DFT results

## ZnCuAs (#164), (0001) slab, 21.6 Å film
HSE06 results
calculated bandgap energy: 0.00 eV

## Cs2GeF2BrCl3 (Fmm2)
rMS-RPBEl results
calculated bandgap energy: 3.41 eV

## Zn4Pt5Sc (#123), (110) slab, 4.1 Å film
HSE06 results
calculated bandgap energy: 0.00 eV

## Ni8PtCo2 (#12), (001) slab, 16.1 Å film
vdW-DF-C09 results
calculated bandgap energy: 0.00 eV

## Al5Ti2 (#12)
HSE06 results
calculated bandgap energy: 0.00 eV

## WInO4 (P21/c), (001) surface, 10.6 Å film
HSE06 results
calculated bandgap energy: 2.09 eV

## bismuth antimonide (#160)
r2SCAN+D4 results
remark: doubtful: the gap is so narrow that the bands may be crossed or inverted
calculated bandgap energy: 0.04 eV

## ZrPdAs2 (#129), (101) slab, 14.2 Å film
HSE06 results
calculated bandgap energy: 0.00 eV

## Sn3SiO8 (C222)
HSE06 results
calculated bandgap energy: 3.51 eV

## ScO (R-3m), (11-20) surface, 4.9 Å film
HSE06 results
calculated bandgap energy: 0.00 eV

## ordered Ta2W0.5Mo0.5, (110) slab, about 9 Å thick, with Cr for the outermost W
HSE06 results
calculated bandgap energy: 0.00 eV

## CoY3Te (#11), (110) slab, 6.9 Å film
HSE06 results
calculated bandgap energy: 0.00 eV

## Ba4AsBr5 (#71), (100) slab, 7.3 Å film
LDA results
calculated bandgap energy: 0.00 eV

## Mo2TiGe6 (#21)
r2SCAN-L results
calculated bandgap energy: 0.00 eV

## InAu2Lu2 (#127), (100) slab, 11.6 Å film
PBEsol results
calculated bandgap energy: 0.00 eV

## HfTaSe2Te2 (Cm), sheet, 2 layers
HSE03 results
calculated bandgap energy: 0.00 eV

## GaZnAgS3 (#1)
HSEsol results
calculated bandgap energy: 1.83 eV

## PdTiSi (#62), (001) slab, 14.7 Å film
HISS results
calculated bandgap energy: 0.00 eV

## FeCoPt2 (I4/mmm)
r2SCAN results
calculated bandgap energy: 0.00 eV

## InPd2Sb (#14), (010) slab, 9.4 Å film
HSE06 results
calculated bandgap energy: 0.00 eV

## BaSr2PbO5 (P-42m)
HSE06 results
calculated bandgap energy: 1.68 eV

## FeCo4Ge (C2/m), (100) surface, 14.9 Å film
HISS results
calculated bandgap energy: 0.00 eV

## Au2Ca3Sr4 (#12), (010) slab, 4.1 Å film
r2SCAN+D4 results
calculated bandgap energy: 0.00 eV

## CoAg2Cu3 (P-3m1), (10-10) surface, 6.9 Å film
r2SCAN results
calculated bandgap energy: 0.00 eV

## Mo5V4 (#12)
HSE06 results
calculated bandgap energy: 0.00 eV

## NbTiSi4 (#12), (100) slab, 20.4 Å film
mBEEF results
calculated bandgap energy: 0.00 eV

## lead diselenide (#140), (100) slab, 6.4 Å film
HISS+SOC results
calculated bandgap energy: 0.35 eV

## Zn2Rh3Mo (#123), (110) slab, 6.0 Å film
HSE06 results
calculated bandgap energy: 0.00 eV

## SnCdS2 (#186), (11-20) slab, 4.0 Å film
HSE06 results
calculated bandgap energy: 2.66 eV

## HgGe2Se2Te (#8)
r2SCAN results
calculated bandgap energy: 0.00 eV

## HgAsP (R3m), (11-20) surface, 5.1 Å film
GW (G₀W₀@PBE) results
calculated bandgap energy: 1.53 eV

## Zr2Al3, (110) film, about 9 Å thick ({210} on the underlying cubic axes), with Sn for the outermost Al
PBEsol results
calculated bandgap energy: 0.00 eV